Computed values

Crystal, System, Theory, Remark, Thermodynamic threshold energy at 0 K [eV]
the gas-phase ion-pair formation e⁻ + c-C4H7F → C4H7⁺ (SMILES [CH]1CCC1) + F⁻ + e⁻, parent molecule: fluorocyclobutane, ωB97M-V//ωB97X-D3(BJ), not checked against measurements, 8.51